We ran HSE06 on Si on Hf's site in HfZrO4 (P21) (an ordered alloy) (remark: this charge state isn't settled) and found that its Si–O nearest-neighbour bond length for charge +4 is 1.69 Å, its Si off-site displacement, q = +4 is 0.75 Å, its Si–O nearest-neighbour bond length for charge +2 is 1.67 Å, its Si off-site displacement, q = +2 is 0.55 Å, its Si–O nearest-neighbour bond length for charge 0 is 1.76 Å and its Si off-site displacement, q = 0 is 0.27 Å.
We ran HSE06 on Si on O's site in ZnInGaO4 (R3m) (on the 3a site with 1 Zn + 3 In neighbours at a mean 2.13 Å) (remark: this charge state isn't settled) and found that its Si–O nearest-neighbour bond length for charge +6 is 1.62 Å, its Si off-site displacement, q = +6 is 2.36 Å, its Si–O nearest-neighbour bond length for charge +4 is 1.62 Å and its Si off-site displacement, q = +4 is 3.09 Å.
When Si on W's site in WO3 (P21/c) is calculated with HSE06 (remark: this charge state isn't settled), the Si–O nearest-neighbour bond length for charge +2 is 1.60 Å, the Si off-site displacement, q = +2 is 0.84 Å, the Si–O nearest-neighbour bond length for charge -2 is 1.68 Å and the Si off-site displacement, q = -2 is 0.03 Å.
We ran DD-RSH-CAM on Si on Zr's site in Pb2ZrTiO6 (R3m) (remark: this charge state isn't settled) and found that its Si–O nearest-neighbour bond length for charge +2 is 1.62 Å, its Si off-site displacement, q = +2 is 0.72 Å, its Si–O nearest-neighbour bond length for charge 0 is 1.63 Å, its Si off-site displacement, q = 0 is 0.60 Å, its Si–O nearest-neighbour bond length for charge -2 is 1.64 Å and its Si off-site displacement, q = -2 is 0.80 Å.